Simulation summary

Cu3Ag (Cmmm) | DFT-r2SCAN | imaginary part of the dielectric constant due to interband transitions at 0.5 eV 26 | imaginary part of the dielectric constant due to interband transitions at 0.75 eV 7.0 | imaginary part of the dielectric constant due to interband transitions at 1 eV 3.1 | imaginary part of the dielectric constant due to interband transitions at 1.25 eV 1.7 | imaginary part of the dielectric constant due to interband transitions at 1.5 eV 1.1 | imaginary part of the dielectric constant due to interband transitions at 2 eV 5.8
manganese tin germanide Mn3Sn2Ge (P6/mmm) | DFT-r2SCAN | volume 18.0 Å³/atom
VIBr3 (Pmn21) | r2SCAN+U+rVV10 | hole effective mass along [001] 2.7 m_0 | hole effective mass along the b axis 8.3 m_0 | hole eff. mass (a direction) 10 m_0
Zr3BN (Cmcm) | DFT-r2SCAN (remark: metallic, and in good metals electrons carry most of the heat) | B/G 1.89 | longitudinal acoustic velocity 6.73 km/s | vt 3.75 km/s | average sound speed v_avg 4.17 km/s | characteristic Debye temperature Θ 503 K | κ_min 1.3 W/m-K
thallium vanadium chloride Tl2VCl4 (I4/mmm) | r2SCAN+U+rVV10 | formation enthalpy -1.35 eV per atom
La3InGe (Fmmm) | DFT-r2SCAN | mean Bader effective charge QB of La 1.09 e | mean Bader effective charge QB of In -1.51 e | mean Bader effective charge QB of Ge -1.75 e
Mn2Si2O7 (C2/m) | r2SCAN+U (remark: elastically unstable) | elastic constant C11 135 GPa | elastic constant C12 73.5 GPa | elastic constant C13 89.7 GPa | elastic constant C22 321 GPa | elastic constant C23 157 GPa | elastic constant C33 279 GPa
Y2MgIr2 intermetallic (C2/c) | DFT-r2SCAN | mean Bader effective charge QB of Y 1.64 e | mean Bader effective charge QB of Mg 1.43 e | mean Bader effective charge QB of Ir -2.36 e
La4SbAs2S (Imma) | r2SCAN+rVV10 | volume 29.8 Å³/atom
SrYPd2Ga2 intermetallic (P-3m1) | DFT-r2SCAN | ρλ along the worst axis 26.8 ×10⁻¹⁶ Ω m²
NaFe(SeO3)2 (Pnma) | r2SCAN+U | magnetic moment per atom 0.00 Bohr magnetons per atom
thallium indium oxide TlInO2 (R-3m) | r2SCAN shifted to the HSE06 gap | computed offset of the absorption onset above the band gap 0.72 eV | photon energy hν at the 10 per micron onset of direct absorption 2.83 eV | direct absorption coefficient at 589 nm 1.2 per μm | limiting efficiency of a 0.5-micrometre-thick solar cell based on the direct absorption spectrum 11.7 %
ZnUSbO6 (P-31c) | r2SCAN+U | me* (∥ ab) 2.6 m_0 | electron effective mass along c 1.8 m_0
hafnium zirconium carbide HfZrC (C2/m) | DFT-r2SCAN | magnitude of the Zr quadrupole coupling constant 10.0 MHz | highest-frequency Zr NQR line 2.84 MHz | principal EFG component Vzz at the C site 0.22 ×10²¹ V/m² | electric field gradient asymmetry η at the carbon nucleus 0.12
GaPSe2S2 (P1) | r2SCAN+rVV10 | pressure coefficient of the band gap dE_g/dP -119 meV/GPa | computed derivative of the band gap with respect to ln V 3.08 eV | computed hydrostatic deformation potential of the lowest direct gap (dE/d ln V) 0.60 eV | bulk modulus (K) 26.0 GPa
rubidium barium magnesium chloride Rb3BaMg2Cl9 (P-3m1) | r2SCAN+rVV10 | closest Mg–Cl contact distance 2.44 Å | closest Ba–Cl contact distance 2.97 Å | closest Rb–Cl contact distance 3.37 Å
Hf2Rh4Pd2B (I4/mmm) | DFT-r2SCAN | unscreened Drude plasma frequency ħω_p 3.15 eV | lowest unscreened intraband plasma energy over electric-field directions 2.85 eV | energy of the lowest-lying plasmon 21.71 eV | fraction of incident sunlight absorbed by an opaque specimen 47 % | T_vis of a 10 nm film 17 % | spectral extent of optical hyperbolicity 0.00 eV
LaMgRhSn2 (P4/nmm) | DFT-r2SCAN | volume 24.2 Å³/atom
C10H6N2O4 (P-1) | r2SCAN+rVV10 | elastic constant C44 7.6 GPa | elastic constant C55 6.1 GPa | elastic constant C66 10.4 GPa | elastic constant C14 2.5 GPa | elastic constant C15 -0.5 GPa | elastic constant C16 0.3 GPa
barium indium oxide Ba4In6O13 (Iba2) | DFT-r2SCAN | electron effective mass along c 0.28 m_0 | electron effective mass me* along the a direction 0.30 m_0 | effective mass of electrons along the crystallographic b axis 0.30 m_0
Ba2Au6Sn3 intermetallic (P-62m) | DFT-r2SCAN | mean Bader basin volume V_Bader of Ba 27.1 Å3 | mean Bader basin volume V_Bader of Au 28.3 Å3 | mean Bader basin volume V_Bader of Sn 22.6 Å3
LaNiGa2Al4 intermetallic (P4/mmm) | DFT-r2SCAN | plasma frequency 4.23 eV | Fermi-surface rms average of vF 8.00 ×10⁵ m/s | product of electrical resistivity ρ and carrier mean free path λ 23.5 ×10⁻¹⁶ Ω m² | lowest plasma frequency ωp 3.53 eV | maximum Drude plasma frequency 4.55 eV | ρλ product along the best axis 21.3 ×10⁻¹⁶ Ω m²
Gd2Zn17 intermetallic (R-3m) | DFT-r2SCAN | mean Bader basin volume V_Bader of Gd 18.4 Å3 | mean Bader basin volume V_Bader of Zn 15.2 Å3
lanthanum palladium zinc arsenide La2Pd4ZnAs3 (P-4m2) | DFT-r2SCAN | La 5d electron count per atom (filled states) 2.1 | centroid of the occupied La 5d PDOS (EF = 0) -2.64 eV | La 4f electron count per atom (filled states) 0.2 | centroid of the occupied La 4f PDOS (EF = 0) -1.99 eV | Pd 4d electron count per atom (filled states) 9.3 | centroid of the occupied Pd 4d PDOS (EF = 0) -3.49 eV
Sm4Si2O7S3 (I41/amd) | DFT-r2SCAN | mean Bader effective charge QB of Sm 2.14 e | mean Bader effective charge QB of Si 3.31 e | mean Bader effective charge QB of O -1.61 e | mean Bader effective charge QB of S -1.32 e
lanthanum gold arsenide LaAu4As (F-43m) | DFT-r2SCAN | mean Bader basin volume V_Bader of La 20.4 Å3 | mean Bader basin volume V_Bader of Au 20.1 Å3 | mean Bader basin volume V_Bader of As 24.3 Å3
calcium magnesium silicide Ca5Mg19Si12 (P-62m) | DFT-r2SCAN | mean Bader effective charge QB of Ca 1.41 e | mean Bader effective charge QB of Mg 1.53 e | mean Bader effective charge QB of Si -3.01 e
cesium thallium niobium fluoride CsTl2NbF8 (P2/m) | DFT-r2SCAN | closest Nb–F contact distance 1.89 Å | closest Tl–F contact distance 2.44 Å | closest Cs–F contact distance 3.00 Å
strontium iron nitride Sr2FeN2 (C2/m) | DFT-r2SCAN | Curie–Weiss θ -1290 K
Ba4PdPt intermetallic (C2/c) | r2SCAN+rVV10 | computed SOC-corrected band gap 0.00 eV
AgPb2HCl6 (P21/c) | r2SCAN+rVV10 | mean Bader basin volume V_Bader of Ag 22.0 Å3 | mean Bader basin volume V_Bader of Pb 22.5 Å3 | mean Bader basin volume V_Bader of H 2.4 Å3 | mean Bader basin volume V_Bader of Cl 26.4 Å3
francium actinium fluoride FrAcF4 (P4/mmm) | DFT-r2SCAN | energy separation between the two highest valence bands 0.09 eV